Calculated properties

According to r2SCAN+U, NdMnO4 [I41/amd] has a volumetric mass density of 5.10 g/cm3 and an energy relative to competing phases of 59 meV/atom.

According to r²SCAN, filled skutterudite LaFe₄As₁₂ [Im3̄] has a volumetric mass density of 7.31 g/cm3, an energy relative to competing phases of -19 meV/atom, a cohesive energy Ec of 3.69 eV atom⁻¹ and a Fermi-level density of states of 0.41 per eV per atom.